monoclinic Li₄SrBi₂ (C2/m) by PBEsol -> onset energy of strong light absorption (abs. coeff. 10/μm) 1.685 eV, R(589 nm) 49.06 %, refractive index n (λ = 589 nm) 4.554, k (589 nm) 2.217, refractive index n (λ = 193 nm) 0.713, k (193 nm) 1.746
monoclinic zinc metavanadate (C2) by HSE06 -> onset energy of strong light absorption (abs. coeff. 10/μm) 4.376 eV, R(589 nm) 14.58 %, refractive index n (λ = 589 nm) 2.235, k (589 nm) 0.000, refractive index n (λ = 193 nm) 2.613, k (193 nm) 1.405
monoclinic Cu₂HfSe₃ (P2₁/m) by HSE06 -> onset energy of strong light absorption (abs. coeff. 10/μm) 2.376 eV, R(589 nm) 31.89 %, refractive index n (λ = 589 nm) 3.559, k (589 nm) 0.339, refractive index n (λ = 193 nm) 2.146, k (193 nm) 1.447
Ge2O3 (R-3) by r2SCANh -> onset energy of strong light absorption (abs. coeff. 10/μm) 4.585 eV, R(589 nm) 11.69 %, refractive index n (λ = 589 nm) 2.039, k (589 nm) 0.000, refractive index n (λ = 193 nm) 1.976, k (193 nm) 0.737